First-principles data

Crystal, Space group, System, Method, Remark, ΔE_sub [eV]
tetragonal Y2ZrSb3, "I4/mmm, No. 139", "point defect Bi_Sb (next to 2 Y and 4 Zr), 1 in 15", GGA-PBEsol, -, 0.5
rhombohedral KRhTe2, "R-3m, No. 166", "point defect Mn_Rh, 1 in 7", PET-OMat-S (machine-learned potential), -, 0.6
alpha-phosphorus(V) nitride, "C2/c, No. 15", "point defect Se_N (site 2 of 3), 1 in 20", rMS-RPBEl, doubtful: it includes the strain energy of another functional's geometry, 4.8
monoclinic Ti2Pd3, "C2/m, No. 12", "point defect Ag_Ti, 1 in 12", HSE, doubtful: it includes the strain energy of another functional's geometry, 0.8